* Y3Si6N11 (No. 100), (100) facet, outermost layer N, subsurface Si: DFT-r2SCAN γ_surf 2.6 J/m²
* Ni2B (No. 140), (101) facet, outermost layer Ni, subsurface B: DFT-r2SCAN γ_surf 2.5 J/m²
* SrSnTeO6 (No. 149), (11-22) facet, outermost layer O, subsurface O: DFT-r2SCAN γ_surf 1.1 J/m²
* CaNi3 (No. 166), (10-11) facet, outermost layer half a plane of Ca, subsurface Ni: DFT-r2SCAN γ_surf 1.4 J/m²
* Ni2Co3O8 (No. 12), (110) facet, outermost layer O, subsurface O and Ni: DFT-r2SCAN γ_surf 1.4 J/m²
* NpAu2Si2 (I4/mmm), (103) surface, ending in Au over Si: DFT-r2SCAN γ_surf 0.9 J/m²
* ScMoO4 (No. 60), (011) facet, outermost layer O, subsurface O and 2 O: r²SCAN+U γ_surf 1.1 J/m²
* La5Bi3 (No. 193), (10-11) facet, outermost layer half a plane of La, subsurface Bi: r²SCAN+rVV10 γ_surf 1.0 J/m²
* double perovskite Sr2LuIrO6, (10-1) facet, outermost layer O, subsurface O and O: DFT-r2SCAN γ_surf 1.5 J/m²
* Ba2Ge2Te5 (Pna21), (100) surface, ending in Te over Ge and Te: r²SCAN+rVV10 γ_surf 0.6 J/m²
* CsScCl3 (No. 194), (21-30) facet, outermost layer half a plane of Cl, subsurface Cl (out of CsCl), Cs (out of CsCl), half a plane of Cl and 2 Sc: r²SCAN+rVV10 γ_surf 0.2 J/m²
* BaMgNiF6 (No. 163), (10-10) facet, outermost layer half a plane of Ba2F4, subsurface MgNi: r²SCAN+U γ_surf 0.7 J/m²
* Sc4In3Al (No. 123), (104) facet, outermost layer Sc4In3Al, subsurface Sc4In3Al: DFT-r2SCAN γ_surf 1.1 J/m²
* K2GeF6 (No. 164), (01-11) facet, outermost layer 2 F, subsurface F: DFT-r2SCAN γ_surf 0.2 J/m²
* Ca3Al2TiO8 (No. 4), (100) facet, outermost layer half a plane of O, subsurface 2 O: DFT-r2SCAN γ_surf 1.5 J/m²
* LaPd2Ge2 (I4/mmm), (103) surface, ending in Pd over Ge: DFT-r2SCAN γ_surf 1.0 J/m²
* TlCl2 (No. 88), (112) facet, outermost layer Cl, subsurface 2 Cl: r²SCAN+rVV10 γ_surf 0.2 J/m²
* TbMgSn (No. 139), (101) facet, outermost layer half a plane of Mg, subsurface Tb: DFT-r2SCAN γ_surf 1.3 J/m²
* LaY2Cu2Al7 (No. 166), (10-11) facet, outermost layer half a plane of La, subsurface Al: DFT-r2SCAN γ_surf 1.5 J/m²
* orthorhombic DyAlO3, (100) facet, outermost layer 2 O, subsurface Dy: DFT-r2SCAN γ_surf 1.8 J/m²
* YRu2P2 (No. 139), (001) facet, outermost layer half a plane of Y, subsurface P: DFT-r2SCAN γ_surf 1.3 J/m²
* Zr5BN4 (No. 87), (310) facet, outermost layer Zr5BN4, subsurface Zr5BN4: DFT-r2SCAN γ_surf 1.6 J/m²
* YZnPO (No. 166), (0001) facet, outermost layer Zn, subsurface P: DFT-r2SCAN γ_surf 0.5 J/m²
* cubic Zr2C (Fd-3m), (100) surface, ending in Zr2C over Zr2C: DFT-r2SCAN γ_surf 1.8 J/m²
* Ti4Ta2C5 (No. 12), (131) facet, outermost layer Ti4Ta2C5, subsurface Ti4Ta2C5: DFT-r2SCAN γ_surf 2.1 J/m²
* BaMgSi (P4/nmm), (100) surface, ending in half a plane of BaMgSi over BaMgSi: DFT-r2SCAN γ_surf 0.9 J/m²
* BaCuScSe3 (No. 63), (100) facet, outermost layer BaCuScSe3, subsurface BaCuScSe3: DFT-r2SCAN γ_surf 0.7 J/m²
* TbAl4 (No. 74), (001) facet, outermost layer 2 Al, subsurface TbAl: DFT-r2SCAN γ_surf 1.3 J/m²
* AgMg2GaSe4 (No. 121), (001) facet, outermost layer half a plane of Mg, subsurface 2 Se: r²SCAN+rVV10 γ_surf 0.7 J/m²
* A-type Gd2O3, (0001) facet, outermost layer O, subsurface Gd: DFT-r2SCAN γ_surf 0.9 J/m²
* Ge4Se3S (No. 2), (001) facet, outermost layer 2 Ge, subsurface SeS: r²SCAN+rVV10 γ_surf 0.3 J/m²
* CaBi2 (No. 63), (110) facet, outermost layer Ca, subsurface Bi: r²SCAN+rVV10 γ_surf 0.7 J/m²